Computed values

| compound | theory | remark | W_sep [J m⁻²] |
|---|---|---|---|
| orthorhombic Ti9Se2(100)/monoclinic HfS3(001) interface | r2SCAN+rVV10 | this method failed a lab check: work of separation | 3.84 |